Calculated properties

* amorphous In-Ga-O with In:Ga = 1:2, O atom (neighbours Ga at 1.86 Å (which has 5 O), In at 2.09 Å (5 O), In at 2.10 Å (5 O)), defect-free, quenched sample 3, 1 eV broadening, energy scale calibrated to ZnO's measured peak: LAK with a full core hole on r2SCAN geometries (remark: not checked against measurements; a learned potential made the glass) oxygen K-edge photoabsorption cross section at peak 1 of 5 0.77 Mb, O K-edge absorption cross section at the 2nd of 5 peaks 1.00 Mb, O K-edge absorption cross section at the 3rd of 5 peaks 0.68 Mb, cross section at the 4th of 5 maxima in the O K-edge XANES 0.47 Mb, cross section at the 5th of 5 maxima in the O K-edge XANES 0.38 Mb
* amorphous In-Zn-O with In:Zn = 1:1, In atom (bonded to 6 O; 3.91 Å from the defect) at interstitial H (charge +1; as a hydroxyl; nearest metals Zn at 2.2 Å, In at 2.6 Å, In at 2.7 Å, In at 2.7 Å and In at 2.9 Å): r²SCAN (remark: not checked against measurements; a learned potential made the glass; without the cell's charged background, about 0.2 eV higher per unit of positive charge; with the core hole its sign may differ) initial-state In 1s core-level binding energy shift relative to the In average in the defect-free film 0.18 eV, initial-state chemical shift of the In 1s XPS binding energy from the same atom's defect-free value 0.08 eV
* amorphous In-Zn-O with In:Zn = 5:1, Zn atom (bonded to 4 O; 3.86 Å from the defect) at interstitial H (charge +1; as a hydroxyl; nearest metals Zn at 2.4 Å, In at 2.6 Å, In at 2.7 Å, In at 2.8 Å and Zn at 2.8 Å): r²SCAN (remark: such values missed their lab check; a learned potential made the glass) QCC C_Q for Zn-67 24.4 MHz, asymmetry parameter η of the electric field gradient tensor 0.86
* Ga₂O₃ in the amorphous phase, O atom (bonded to 3 Ga at 1.87 to 1.91 Å) (the higher in coupling of 2 such), defect-free, quenched sample 5: HSE06 on r2SCAN geometries (remark: such values missed their lab check; a learned potential made the glass) nuclear quadrupole coupling constant C_Q of ¹⁷O 5.94 MHz
* (100)-oriented TiO₂/ZrO₂ superlattice in the rutile structure, 7 and 1 cation planes in turn, stress-free, space group P2: r2SCAN+rVV10 (remark: not checked against measurements; the rutile cell can't hold a distortion that may lower it) average Ti–ligand bond length 1.961 Å, shortest Ti bond length 1.930 Å, CN_eff(Ti) 6, maximum displacement of titanium atoms from their ideal sites 0.14 Å, average Zr–ligand bond length 2.067 Å, shortest Zr bond length 2.047 Å
* adsorbate-free Si₀.₂₅Ge₀.₇₅(001)-2×1, gain peak (mostly the antisymmetric deformation of CH3 bonded to Si) in the infrared difference spectrum (after less before, reacting groups only, field normal to the surface, 20 cm-1 line width) of the step SiH3CH3(g) → SiH2CH3* + H* (at the two atoms of one dimer (bare Si and bare Si)), 2.5 nm² cell: r2SCAN+rVV10 (remark: not checked against measurements; the product may have lower forms) infrared intensity per cell of a single line as high as the gain peak 4.3 km/mol
* an SnS-type monolayer of SnGeSSe (Ge and Se above, Sn and S below), in a form with the polar displacement turned along the zigzag axis, on the polar form's lattice: r2SCAN+rVV10 (remark: not checked against measurements) total energy with respect to the polar structure 294.94 meV per 4-atom cell
* gas-phase dissociative electron attachment e⁻ + LaEt3 → LaEt2 + C2H5⁻: CCSD(T)//ωB97X-D3(BJ) (remark: not checked against measurements) thermodynamic threshold energy at 0 K 2.91 eV